Computed values

2H-AlP, (11$\bar{2}$0) slab, 11.6 Å thin film by HSE06@PBE -> electron affinity 3.69 eV
Ba1 O3 Se1 in P2$_{1}$/m, #11, (010) slab, 8.5 Å thin film by r2SCAN -> electron affinity 2.24 eV
CaC2-type BaO$_{2}$, (110) slab, 16.0 Å thin film by r2SCAN -> electron affinity 0.62 eV
thortveitite-type Y$_{2}$Si$_{2}$O$_{7}$, (110) slab, 16.1 Å thin film by WC -> electron affinity 2.05 eV
Mo3 S1 Se5, sheet by WC (remark: doubtful) -> electron affinity 4.09 eV
Al1 Co1 O3 in R$\bar{3}$, #148, (10$\bar{1}$1) slab, 7.9 Å thin film by PBEsol -> electron affinity 5.74 eV
Cd1 Mn1 Te3 Zn1 in Imm2, #44, (010) slab, 8.8 Å thin film by LDA -> electron affinity 4.58 eV
S1 Se1 Sn1 in Cm, #8, sheet, thickness of 2 layers by PBE+rVV10L (remark: doubtful) -> electron affinity 5.36 eV
corundum-type In$_{2}$O$_{3}$, (0001) slab, 4.9 Å thin film by RPBE -> electron affinity 4.30 eV; vs experimental value: In2O3 (Ia-3): electron affinity 4.5 eV
rock-salt ScN in Fm$\bar{3}$m, #225, (001) slab, 11.3 Å thin film by PBE -> electron affinity 3.52 eV
Mo1 O6 W1 in Pmc2$_{1}$, #26, sheet, layer count 1 by PBE (remark: doubtful) -> electron affinity 6.91 eV
Hf1 S2 in P6$_{3}$mc, #186, sheet, thickness of 4 layers by PBE+D3(BJ) (remark: doubtful) -> electron affinity 5.18 eV